DFT results

When the reaction C4H12NSi* + H2 → C4H13NSi + H* at a full inhibitor layer of bis(dimethylamino)dimethylsilane (bound by SiMe2(NMe2)2 + H* → SiC4H12N* + C2H7N; 2.0 per nm²) on amorphous MoO₃ with 4.1 OH/nm² (model of the native oxide on Mo) (1.46 nm² cell) is calculated with r2SCAN+rVV10 (remark: this method missed its lab check on layers' densities and losses; from a constrained structure, not a true saddle; one patch of a glass that a learned potential made), the transition-state energy relative to the adsorbed state is 1.69 eV and the TS energy relative to separated reactants is 1.55 eV.